First-principles data

* Ba6Rb2Sb5HO (I4/mcm): r2SCAN+rVV10 rms vibrational amplitude of rubidium along a single axis at T = 0 K 0.057 angstrom, rms vibrational amplitude of barium along a single axis at T = 0 K 0.043 angstrom, rms vibrational amplitude of antimony along a single axis at T = 0 K 0.044 angstrom, rms vibrational amplitude of oxygen along a single axis at T = 0 K 0.066 angstrom, rms vibrational amplitude of hydrogen along a single axis at T = 0 K 0.183 angstrom
* WCa2Na3O6 (C2/m): r2SCAN+U rms vibrational amplitude of sodium along a single axis at T = 0 K 0.064 angstrom, rms vibrational amplitude of calcium along a single axis at T = 0 K 0.044 angstrom, rms vibrational amplitude of tungsten along a single axis at T = 0 K 0.027 angstrom, rms vibrational amplitude of oxygen along a single axis at T = 0 K 0.055 angstrom